Simulation summary

BaTcO3 in P63/mmc, (10-10) surface
functional: r²SCAN
surface energy γ: 1.0 J/m^2

LiFeSe2 in P3m1, (01-11) surface plane
functional: r²SCAN
remark: may be polar
surface energy γ: 0.3 J/m^2